Simulation summary

strontium niobium oxynitride (space group No. 46), n-type carriers / HSE06+SOC / Seebeck coefficient at 900 K (doping 1e+18 per cm³) -610 μV/K / Seebeck coefficient at 900 K (doping 1e+19 per cm³) -414 μV/K / Seebeck coefficient at 900 K (doping 1e+20 per cm³) -222 μV/K / Seebeck coefficient at 900 K (doping 1e+21 per cm³) -86 μV/K
wurtzite cadmium(II) oxide (space group No. 186), n-type carriers / HSE06+SOC / Seebeck coefficient at 900 K (doping 1e+18 per cm³) -414 μV/K / Seebeck coefficient at 900 K (doping 1e+19 per cm³) -226 μV/K / Seebeck coefficient at 900 K (doping 1e+20 per cm³) -84 μV/K
strontium hexafluorotitanate (space group No. 225), hole carriers / r²SCAN+SOC (remark: The holes are so heavy that they may hop rather than move in bands, which the calculation assumes) / Seebeck coefficient at 900 K (doping 1e+18 per cm³) 913 μV/K / Seebeck coefficient at 900 K (doping 1e+19 per cm³) 715 μV/K / Seebeck coefficient at 900 K (doping 1e+20 per cm³) 516 μV/K / Seebeck coefficient at 900 K (doping 1e+21 per cm³) 317 μV/K
As₂P₆Sr₅ (space group No. 12), hole carriers / HSE06+SOC / Seebeck coefficient at 900 K (doping 1e+18 per cm³) 727 μV/K / Seebeck coefficient at 900 K (doping 1e+19 per cm³) 529 μV/K / Seebeck coefficient at 900 K (doping 1e+20 per cm³) 334 μV/K / Seebeck coefficient at 900 K (doping 1e+21 per cm³) 157 μV/K
actinium tribromide (space group No. 176), n-type carriers / r²SCAN+SOC / Seebeck coefficient at 900 K (doping 1e+18 per cm³) -608 μV/K / Seebeck coefficient at 900 K (doping 1e+19 per cm³) -410 μV/K / Seebeck coefficient at 900 K (doping 1e+20 per cm³) -221 μV/K / Seebeck coefficient at 900 K (doping 1e+21 per cm³) -88 μV/K
O₆Sn₅ (space group No. 14), n-type carriers / r²SCAN+SOC / Seebeck coefficient at 900 K (doping 1e+18 per cm³) -659 μV/K / Seebeck coefficient at 900 K (doping 1e+19 per cm³) -461 μV/K / Seebeck coefficient at 900 K (doping 1e+20 per cm³) -267 μV/K / Seebeck coefficient at 900 K (doping 1e+21 per cm³) -100 μV/K
K2CdCr2O8·2H2O (space group P-1), electrons / HSE06+SOC / Seebeck coefficient at 900 K (doping 1e+18 per cm³) -798 μV/K / Seebeck coefficient at 900 K (doping 1e+19 per cm³) -600 μV/K / Seebeck coefficient at 900 K (doping 1e+20 per cm³) -402 μV/K / Seebeck coefficient at 900 K (doping 1e+21 per cm³) -203 μV/K
BiCuSCl2 (space group Cmcm), holes / HSE06+SOC / Seebeck coefficient at 900 K (doping 1e+18 per cm³) 714 μV/K / Seebeck coefficient at 900 K (doping 1e+19 per cm³) 582 μV/K / Seebeck coefficient at 900 K (doping 1e+20 per cm³) 385 μV/K / Seebeck coefficient at 900 K (doping 1e+21 per cm³) 190 μV/K
CuGeSc (space group No. 189), n-type carriers / HSE06+SOC / Seebeck coefficient at 900 K (doping 1e+18 per cm³) -15 μV/K / Seebeck coefficient at 900 K (doping 1e+19 per cm³) -16 μV/K / Seebeck coefficient at 900 K (doping 1e+20 per cm³) -17 μV/K / Seebeck coefficient at 900 K (doping 1e+21 per cm³) -19 μV/K
zinc-blende beryllium sulphide, n-type carriers / HSE06+SOC / Seebeck coefficient at 900 K (doping 1e+18 per cm³) -611 μV/K / Seebeck coefficient at 900 K (doping 1e+20 per cm³) -223 μV/K / Seebeck coefficient at 900 K (doping 1e+21 per cm³) -76 μV/K
GeLi₂S₄Zn (space group No. 7), n-type carriers / r²SCAN+SOC / Seebeck coefficient at 900 K (doping 1e+18 per cm³) -744 μV/K / Seebeck coefficient at 900 K (doping 1e+19 per cm³) -545 μV/K / Seebeck coefficient at 900 K (doping 1e+20 per cm³) -347 μV/K / Seebeck coefficient at 900 K (doping 1e+21 per cm³) -149 μV/K
As₃LaMg₃ (space group No. 194), hole carriers / HSE06+SOC / Seebeck coefficient at 900 K (doping 1e+18 per cm³) 625 μV/K / Seebeck coefficient at 900 K (doping 1e+19 per cm³) 475 μV/K / Seebeck coefficient at 900 K (doping 1e+20 per cm³) 282 μV/K / Seebeck coefficient at 900 K (doping 1e+21 per cm³) 132 μV/K